Computed values

formula  symmetry  system  theory  remark  formation energy in the +2 charge state with the Fermi level at the valence band maximum [eV]  formation energy in the -3 charge state with the Fermi level at the valence band maximum [eV]
cubic BAs  F-43m  Cr on B's site, in the growth that favours it most, with chemical potentials relative to the elements of -0.83 eV for Cr and -0.24 eV for B  r2SCAN with HSE06 band edges  the defect may not keep this charge in a larger cell; not checked against measurements  3.75  9.69